Crystal, Symmetry, Theory, Remark, Energy of formation [eV/atom]
Ti2BiAs, R-3m, r2SCAN meta-GGA, -, -0.59
Co2IrPd, P21/m, r2SCAN meta-GGA, -, 0.07
AgMnBi, P4/nmm, HSE06 hybrid DFT, doubtful: it includes the strain energy of another functional's geometry, 0.17
Ni3Ag2Al, C2/m, DFT (PBEsol), -, -0.05
KLaTi2O6, C2/m, DFT (PBEsol), -, -3.09
CoPd3, Cmmm, HSE06 hybrid DFT, doubtful: it includes the strain energy of another functional's geometry, -0.26
Ti2MoNi, Fm-3m, rSCAN, doubtful: it includes the strain energy of another functional's geometry, -0.29
Hf4TiCr, Amm2, PET-OMat-S (machine-learned potential), -, 0.11
CsLiTeBr4Cl2, C2, r2SCAN meta-GGA, -, -1.28
CsSrSb, P63/mmc, DFT-LDA, -, -0.91
LiSb3O4Br2, Amm2, SevenNet-l3i5+D3(BJ) (machine-learned potential), -, -1.44
Na2AgAuSe2, P-6m2, DFT (PBEsol), -, -0.54
Sr2CdAuZn4, Pm, PET-MAD-S 1.6 (machine-learned potential), -, -0.34
Pb2Sb2S3Po2, P-3m1, rVV10, -, -0.39
HgMnSeTe, P3m1, SOGGA, -, -0.02
Mn2Fe2Al7, C2/m, DFT (PBEsol), -, -0.28